Computed values

Hf2ZrVN4 (Pmmm) | MACE-MPA-0 (machine-learned potential) | lowest optical phonon at the zone centre (negative if imaginary): 71.69 cm⁻¹
Ni6FeSb (Cmmm) | PBEsol | lowest optical phonon at the zone centre (negative if imaginary): 111.4 cm⁻¹
C11b Cr₂Al (I4/mmm), uniaxial strain ∥ [100]: +2%, transverse dimensions constant | LDA | lowest optical phonon at the zone centre (negative if imaginary): 223.2 cm⁻¹
half-Heusler HfPtGe, uniaxial strain ∥ [001]: +3.6%, transverse dimensions constant | PBEsol | lowest optical phonon at the zone centre (negative if imaginary): 154.3 cm⁻¹
vacancy-ordered double perovskite Cs₂PtI₆ | r2SCAN | lowest optical phonon at the zone centre (negative if imaginary): 25.81 cm⁻¹ | mean lattice thermal conductivity at 300 K: 0.244 W/(m K) | mean lattice thermal conductivity at 300 K with a single isotope of each element: 0.244 W/(m K)
orthorhombic Pb₃ZnSe₂Te₂ (Amm2) | PBEsol | lowest optical phonon at the zone centre (negative if imaginary): 26.78 cm⁻¹
rhombohedral Cu₂ZrCl₆ (R3) | HSE06+D3(BJ) | lowest optical phonon at the zone centre (negative if imaginary): 54.39 cm⁻¹
tetragonal Hf₂MoSb (P4/mmm) | PET-OMat-S (machine-learned potential) | lowest optical phonon at the zone centre (negative if imaginary): 87.39 cm⁻¹